First-principles data

The reaction GeH3* + H* → GeH2* + H2(g) (elimination from an adsorbed fragment; the group's H leaves with the other site's H) at two bonded surface atoms (Ge-GeH3 and Ge-H) on otherwise H-terminated Ge(110) (slab model with a 1.36 nm² lateral cell) was studied in RPBE//r2SCAN+rVV10 (remark: not checked against measurements), where its activation barrier equals 1.65 eV.
The etch step (*Si)2(*SiH)SiF + HF(g) + H2O(g) → (*Si)(*SiH)SiF2 + *SiH + H2O(g) (HF breaking the Si-Si back bond, with H2O as the proton's relay; doped with As; As in place of a subsurface Si, two bonds from the site) on (2×1)-reconstructed Si(100) surface with each dimer atom capped by a single H (simulation box with 1.18 nm² in-plane area) was studied in RPBE//r2SCAN+rVV10 (remark: r2SCAN+rVV10 missed its lab check on barriers; a lower path may exist; a state is metallic, and so sensitive to the k-mesh; for very heavy doping, and the dopant's effect is uncertain by about 0.1 eV), where its activation barrier relative to the adsorbed reactants equals 1.44 eV, its transition-state energy relative to the separated reactants equals 1.15 eV and its transition-state energy relative to the adsorbed products equals 1.39 eV.
The reaction O-Al(iBu)2* → O-AlH(iBu)* + Me2C=CH2 (β-hydride elimination; following O-H* + Al(iBu)3 → O-Al(iBu)2* + isobutane; the grafted Al is bonded to one O and one OH of the surface) on α-cristobalite SiO2(101) with 4.9 single silanols per nm² (1.63 nm² cell) was studied in HSE06-D3(BJ)//r2SCAN+rVV10 with a CCSD(T) cluster correction (remark: not checked against measurements; a higher saddle may lie on the way), where its activation energy equals 2.00 eV and its transition-state energy relative to the adsorbed products equals 0.72 eV.